Calculations on the reaction [Sn(OH)$_{6}$]²⁻ + C$_{2}$H$_{4}$O$_{2}$ ⇌ [Sn(C$_{2}$H$_{3}$O$_{2}$)(OH)$_{5}$]²⁻ + H$_{2}$O in aqueous solution (ligand, in any protonation state: acetate) with r2SCAN-D4/SMD//B3LYP-D4 with no outer waters (remark: not checked against measurements, and ωB97M-V/SMD's mean absolute error on binding constants is 8.1 log units) yield a common logarithm of the reaction equilibrium constant at 25 °C of 5.8.

Calculations on the reaction of [As(OH)$_{3}$] with C$_{3}$H$_{4}$O$_{4}$ in water to give [As(C$_{3}$H$_{3}$O$_{4}$)(OH)$_{2}$] and H$_{2}$O (ligand, in any protonation state: malonate) with DLPNO-CCSD(T)/CBS//B3LYP-D4 plus ωB97M-V/SMD solvation with no outer waters (remark: not checked against measurements, and ωB97M-V/SMD's mean absolute error on binding constants is 8.1 log units) yield a common logarithm of the reaction equilibrium constant at 25 °C of -1.6.

Calculations on the aqueous equilibrium [Sb(OH)6]⁻ + HF ⇌ [SbF(OH)5]⁻ + H2O with ωB97M-V/SMD//B3LYP-D4 with 12 explicit outer waters (remark: not checked against measurements, and ωB97M-V/SMD's mean absolute error on binding constants is 1.8 log units) yield a common logarithm of the reaction equilibrium constant at 25 °C of 4.1 and a standard Gibbs free energy of reaction at 25 °C of -23.2 kJ/mol.